First-principles data

Formula; Space group; Method; Result
AgO8S2Sc; C2/m; PBEsol+U; calculated band gap 3.2 eV
MoZrTiSe6; Cm; r2SCAN+rVV10; mean density of states in a window of roughly ±0.2 eV centred on E_F 0.557 states/eV per atom
CoIrTi6; I4/mmm; DFT (r2SCAN); net magnetization 0.1 μ_B/atom
PtNi7B4; Cmm2; DFT (r2SCAN); atomic volume 9 Å^3/atom